First-principles data

ordered Hf0.5Ti0.5S2, Ta(Hf) center in a sheet, 1 of 6 replaced / HSE / vacuum work function 5.59 eV
hexagonal Cr3Hf2Ir (P63/mmc, no. 194), Ti(Hf) center, 8.33% Ti-doped / GGA-PBEsol / density of states within about 0.4 eV of the Fermi energy 0.940 states/eV per atom
rhombohedral La3O6Y (R-3, no. 148), P(O) center (site 1 of 2), 1 of 24 replaced / r²SCAN+D3(BJ) / net magnetic moment of the simulation cell (spin only) 1 μ_B / maximum local spin moment 0.523 μ_B
Ga2AlB2P5 (Cm), (010) surface, 5.3 Å film / HSE / E_vac − E_CBM 5.15 eV